Computed values

ScB₂C₂ (I4/mcm, no. 140)
functional: r²SCAN
resistivity from phonons at 300 K (in the basal plane): 20.87 μΩ cm
resistivity from phonons at 300 K (along c): 19.48 μΩ cm
electron-phonon coupling constant λ: 0.598
electrons' mean free path at 300 K: 6.637 nm

TiCoAl (I4mm, no. 107)
functional: r²SCAN
resistivity from phonons at 300 K (in the basal plane): 55.91 μΩ cm
resistivity from phonons at 300 K (along c): 38.71 μΩ cm
electron-phonon coupling constant λ: 0.588
electrons' mean free path at 300 K: 3.415 nm

Y₂RuNi (P4/mmm, no. 123)
functional: r²SCAN
resistivity from phonons at 300 K (in the basal plane): 12.03 μΩ cm
resistivity from phonons at 300 K (along c): 5.436 μΩ cm
electron-phonon coupling constant λ: 0.113
electrons' mean free path at 300 K: 23.58 nm

Sc₃PdNi₂ (P4/mmm, no. 123)
functional: GGA-PBEsol
resistivity from phonons at 300 K (in the basal plane): 10.33 μΩ cm
resistivity from phonons at 300 K (along c): 10.90 μΩ cm
electron-phonon coupling constant λ: 0.290
electrons' mean free path at 300 K: 8.072 nm

TiNbZn₂ (P4/mmm, no. 123)
functional: r²SCAN
resistivity from phonons at 300 K (in the basal plane): 15.90 μΩ cm
resistivity from phonons at 300 K (along c): 28.26 μΩ cm
electron-phonon coupling constant λ: 0.387
electrons' mean free path at 300 K: 6.871 nm

WRu₃N₄ (P3m1, no. 156)
functional: GGA-PBEsol
remark: doubtful
resistivity from phonons at 300 K (in the basal plane): 27.97 μΩ cm
electrons' mean free path at 300 K: 3.428 nm

Sc2SbS (R3m)
functional: r²SCAN
resistivity from phonons at 300 K (in the basal plane): 73.56 μΩ cm
resistivity from phonons at 300 K (along c): 177.8 μΩ cm
electron-phonon coupling constant λ: 0.644
electrons' mean free path at 300 K: 2.506 nm

Ti2C (P42/mnm), on the lattice of Zr2C
functional: GGA-PBEsol
resistivity from phonons at 300 K (in the basal plane): 75.03 μΩ cm
resistivity from phonons at 300 K (along c): 47.64 μΩ cm
electron-phonon coupling constant λ: 0.551
electrons' mean free path at 300 K: 2.103 nm